[HSE06 on r2SCAN geometries] low-density a-InGaZnO4 model with ρ = 5.53 g·cm⁻³, Zn atom (neighbours O at 1.93, 1.95, 1.97 and 2.01 Å; nearest metal In at 3.11 Å; 2.96 Å from the defect) at interstitial H (charge 0; as H on metal; nearest metals In at 2.1 Å, In at 2.7 Å, In at 2.8 Å, Zn at 3.0 Å and In at 3.4 Å) (remark: a learned potential made the glass; this form is never the stable one in HSE06): s-projected atomic spin population (PAW sphere) = -0.002 electrons, p-electron spin moment of the atom within its PAW sphere = -0.002 electrons, d-orbital spin population in the atom's PAW sphere = 0.002 electrons